At the HSE06 on r2SCAN geometries level, an O atom (bonded to 2 In and 1 Ga; 2.77 Å from the defect) at interstitial H (charge +1; as a hydroxyl; nearest metals Zn at 2.3 Å, Ga at 2.4 Å, Zn at 2.4 Å, In at 2.6 Å and Zn at 2.7 Å) in a-InGaZnO4 (cooling rate 3 K/ps) (remark: such values missed their lab check; a learned potential made the glass) shows a quadrupole coupling C_Q of ¹⁷O of 4.47 MHz.